Calculated properties

Crystal	Symmetry	Method	Volume [Å³/atom]
tetragonal MgAg₆Al	P4/mmm	DFT-r2SCAN	17.0
monoclinic Rb₂LaPrO₄	P2/m	DFT-r2SCAN	19.5
hexagonal Hf₆AlBi₂	P6̄2m	DFT-r2SCAN	22.2
Li2PtGa2	R-3m	DFT-r2SCAN	14.1
monoclinic zinc metagermanate	C2/c	DFT-r2SCAN	11.2
tetragonal CsRb₂AsS₄	I4̄2m	r2SCAN+rVV10	35.3
orthorhombic CuScSnTe₃	Cmcm	r2SCAN+rVV10	26.2
monoclinic CaMg₅Au₆	P2/m	DFT-r2SCAN	18.6